C₁₃H₁₀O₅ (P1̄, No. 2)
functional: r²SCAN+rVV10
formation energy: -0.3 eV per atom